{"compound": "TiCu2Al", "space_group": "Fm-3m", "system": "+3% uniaxial strain along [110], other dimensions held", "method": "DFT-PBEsol", "mean density of states in a window of roughly ±0.2 eV centred on EF [states/eV per atom]": 0.438, "average Fermi velocity [10⁵ m/s]": 4.828, "strain energy per atom [meV atom⁻¹]": 9.303, "applied uniaxial stress (σ > 0 for tension) [GPa]": 7.306}